Simulation summary

Q: What does rVV10 give for alpha-tetrathiafulvalene (C₆H₄S₄) (under 6 GPa)?
A: The minimum optical phonon frequency ω_min at the Γ point (imaginary modes negative) is 60.89 cm-1.

Task: estimate the MACE-MPA-0 (machine-learned potential) result for Ge₂SiTi₃V₂Zr (Amm2).
Answer: minimum optical phonon frequency ω_min at the Γ point (imaginary modes negative) 105.6 cm-1

Task: estimate the PBEsol result for Nb₄Ni₉Ti₂ (P1̄).
Answer: minimum optical phonon frequency ω_min at the Γ point (imaginary modes negative) 98.26 cm-1

Q: What does LDA give for Tl2SCl4Br2 (I4/mmm)?
A: The minimum optical phonon frequency ω_min at the Γ point (imaginary modes negative) is 22.52 cm-1.

Task: estimate the PBEsol result for Na₂PRb (Pmmn).
Answer: minimum optical phonon frequency ω_min at the Γ point (imaginary modes negative) 52.33 cm-1

Task: estimate the PBEsol result for Sr2ZrNbO6 (I4/m).
Answer: minimum optical phonon frequency ω_min at the Γ point (imaginary modes negative) -52.38 cm-1

Task: estimate the PET-OMat-S (machine-learned potential) result for AlFeO3 (R-3c).
Answer: minimum optical phonon frequency ω_min at the Γ point (imaginary modes negative) -212.2 cm-1

Task: estimate the PET-OMat-S (machine-learned potential) result for AuCrFe₂N (P4/mmm).
Answer: minimum optical phonon frequency ω_min at the Γ point (imaginary modes negative) 126.0 cm-1

Task: estimate the MACE-MPA-0 (machine-learned potential) result for InN₂Ti₇ (Fm3̄m).
Answer: minimum optical phonon frequency ω_min at the Γ point (imaginary modes negative) 54.09 cm-1

Task: estimate the LDA result for GeH3Cl (Cmc21) (at 4 GPa).
Answer: minimum optical phonon frequency ω_min at the Γ point (imaginary modes negative) 62.97 cm-1

Task: estimate the PET-OMAD-S (machine-learned potential) result for Mg6S5Se (R3m).
Answer: minimum optical phonon frequency ω_min at the Γ point (imaginary modes negative) 34.61 cm-1

Task: estimate the PET-OMat-S (machine-learned potential) result for W3Ag2Ni (P4/mmm).
Answer: minimum optical phonon frequency ω_min at the Γ point (imaginary modes negative) 57.13 cm-1